DFT results

zinc-blende carborundum, V_C-V_Si pair, 3C polytype, charge +1, spin 3/2, about C3v symmetry, nucleus: Si with 3 C at 1.86 to 1.87 Å, 3.78 Å from the atom with the most spin, mean of 3 alike / r2SCAN on HSE06 geometries (remark: a state with opposed spins is lower; not HSE06's ground state; the isotropic part lacks core polarization) / A_iso(²⁹Si): -2.31 MHz / A_dip(²⁹Si) (A∥ = A_iso + 2A_dip): -0.40 MHz
elementary step O3* → O2* + O* on O-covered Ir(111) with 9.7 preadsorbed O atoms per nm², lateral cell area: 1.03 nm² / r2SCAN+rVV10//rev-vdW-DF2 (remark: not checked against measurements; the layer rearranges into a higher form than its reference, and a lower one may exist; it may split as it lands; the search may have missed a lower arrangement of the layer) / ΔE of reaction with adsorbates at infinite separation: -1.26 eV